Calculated properties

DyPt₄In₄ [P6₃/mmc] was studied in DFT-r2SCAN, where its shear modulus equals 47 GPa and its Young's modulus equals 126 GPa.

Tb₂Fe₃Al [R3̄m] was studied in DFT-r2SCAN, where its shear modulus equals 53 GPa and its Young's modulus equals 132 GPa.

PrBeN [Cmcm] was studied in r2SCAN+rVV10, where its shear modulus equals 72 GPa and its Young's modulus equals 178 GPa.

Within DFT-r2SCAN, GdFe₂Si₂ [I4/mmm] is found to have a shear modulus of 75 GPa and a Young's modulus of 187 GPa.

Sc₆GeTe₅ [C2/m] was studied in r2SCAN+rVV10, where its shear modulus equals 39 GPa and its Young's modulus equals 99 GPa.

Within DFT-r2SCAN, Nb₂Mn [I4/mmm] is found to have a shear modulus of 75 GPa and a Young's modulus of 202 GPa.

NaFe₆Ge₆ [Immm] was studied in DFT-r2SCAN, where its shear modulus equals 82 GPa and its Young's modulus equals 200 GPa.

Within r2SCAN+rVV10, HfTaSi [I4/mmm] is found to have a shear modulus of 74 GPa and a Young's modulus of 195 GPa.